Computed values

Compound & Symmetry & System & Theory & Calculated VBM–CBM gap [eV] \\
\hline
tetragonal Y2SeO6 & I-42m & -3% biaxial strain parallel to (110) & GLLB-SC & 6.12 \\